Calculated properties

anatase (titanium(IV) oxide) by a fit to the RPA's screening (on r²SCAN's bands) -> reciprocal screening length 1.39 Å⁻¹
tetragonal magnesium germanium diphosphide (P4̄m2) by a fit to the RPA's screening (on r²SCAN's bands) -> reciprocal screening length 1.20 Å⁻¹